First-principles data

1. Li2 Pt1 (No. 194): PBE N(E) within ~0.2 eV of EF 0.152 states/eV per atom
2. Ba2 O6 Ru1 Ti1 (No. 123), -3% biaxial strain parallel to (001): LDA N(E) within ~0.2 eV of EF 0.332 states/eV per atom, maximum site-projected spin moment 0.000 Bohr magnetons